First-principles data

Task: estimate the r2SCAN+U result for Ag6 F9 V2 (P-1).
Answer: theoretical E_gap 0.0 eV

Q: What does r2SCAN+rVV10 give for S4 Se2 Ti1 Zr2 (P-3m1)?
A: The theoretical E_gap is 0.1 eV.

Q: What does r2SCANh give for Al2 Li2 Si1 Te6 (Cc)?
A: The theoretical E_gap is 1.6 eV.

Task: estimate the HSE06 result for double perovskite Ba2MgUO6.
Answer: theoretical E_gap 3.9 eV